DFT results

When CH3N(CH3)CHC(CH3)O adsorbed on Ni-terminated δ-Ni2Si(100) (axes b < a < c) is calculated with rev-vdW-DF2, the shortest interfacial C–Ni bond, adsorbate C to surface Ni is 2.03 Å, the shortest interfacial O–Si bond, adsorbate O to surface Si is 1.74 Å, the shortest interfacial N–Ni bond, adsorbate N to surface Ni is 2.07 Å, the length of the longest C-C bond within the adsorbed species is 1.51 Å, the d_C–O of the adsorbed species is 1.40 Å and the r_max(C–N), adsorbate-internal bonds is 1.49 Å.